Simulation summary

| compound | space group | method | remark | formation enthalpy [eV/atom] |
|---|---|---|---|---|
| HoCrAs | Pnma | PBE | - | -0.67 |
| Ag3SbO3 | I-43m | SevenNet-l3i5 (machine-learned potential) | - | -0.44 |
| LiBa3N | P63/mmc | WC | doubtful: it includes the strain energy of another functional's geometry | -0.32 |
| AlB3As4 | P-6m2 | PBE | doubtful: it includes the strain energy of another functional's geometry | 0.65 |
| CaSrTi2O6 | P4/mmm | r²SCAN | - | -3.46 |
| Cu3GaO3 | R32 | MACE-MPA-0 (machine-learned potential) | - | -0.59 |
| NbVGa6 | C2/m | PBEsol | - | -0.30 |
| Zn3Al2SnO8 | Cm | MACE-MPA-0 (machine-learned potential) | - | -2.16 |
| Ge3Ti5C5Sn3 | P3m1 | rSCAN | doubtful: it includes the strain energy of another functional's geometry | 0.26 |
| Cu2AuBi | F-43m | PET-MAD-S 1.6 (machine-learned potential) | - | 0.31 |
| InSb3Se2Te4 | Cm | LDA | doubtful: it includes the strain energy of another functional's geometry | -0.20 |
| ScAl3O6 | R3 | rSCAN | doubtful: it includes the strain energy of another functional's geometry | -3.47 |
| Hf4S5TeSe2 | Cm | PBE | doubtful: it includes the strain energy of another functional's geometry | -1.40 |
| ZrMoN2 | P-3m1 | r2SCAN+rVV10 | - | -1.06 |
| SnSi7C8 | R3m | r²SCAN | - | -0.14 |
| GdHgCd | P63/mmc | PBE | - | -0.41 |